DFT results

MnZrO3 (R-3, No. 148) by DFT (PBEsol) -> volume 11.9 Å³/atom
Ag2Sb (Fm-3m, No. 225) by SevenNet-l3i5 (machine-learned potential) -> volume 23.9 Å³/atom
NbRu5Si4 (P4/mmm, No. 123) by PET-MAD-S 1.6 (machine-learned potential) -> formation energy -0.61 eV/atom
CaCu5-type SrPt5 by HSE06 hybrid DFT -> density of states within about 0.2 eV of the Fermi level 0.469 states/eV per atom
In2PBi (I-42d, No. 122) by r2SCAN meta-GGA -> highest zone-centre vibration of the computed cell 300.0 cm⁻¹
Ag2ZnPbS4 (I-4, No. 82), (001) plane strained biaxially by -1.5% by DFT (PBEsol) -> lowest optical phonon at the zone centre (negative if imaginary) 33.81 cm⁻¹
NbNi4Ga (P-1, No. 2) by r²SCAN+rVV10 (remark: doubtful: the average over energy may be far from the value at the Fermi level itself, and can even change the other way) -> density of states within about 0.4 eV of the Fermi level 0.647 states/eV per atom
WN (Cm) by r2SCAN meta-GGA -> lattice constant a 7.152 Å, lattice constant b 2.916 Å, lattice constant c 4.267 Å, density 15.09 g/cm³, mean distance to the nearest neighbour 2.085 Å, β of the conventional cell 101.8 ° [experiment: WN (hexagonal, P-6m2): density = 15940 kg/m³, or 15.94 g/cm³]
Sr2In2O2Te3 (C2/m, No. 12), at the lattice parameters of Sr2Bi2O2Te3 by r2SCAN meta-GGA (remark: doubtful) -> mean electronic relative permittivity 8.506, long-wavelength refractive index (mean over directions) 2.917
Na3Ag2AuF6 (C2/m, No. 12), (001) plane strained biaxially by -1.6% by r2SCAN meta-GGA -> longest distance from Ag to its first shell of neighbours 2.076 Å, strain normal to the (001) plane 0.739 %
HfPd6Cd (P4/mmm, No. 123) by r²SCAN+SOC -> volume 15.9 Å³/atom
TaNbAsBi (Pmm2, No. 25) by WC -> volume 19.9 Å³/atom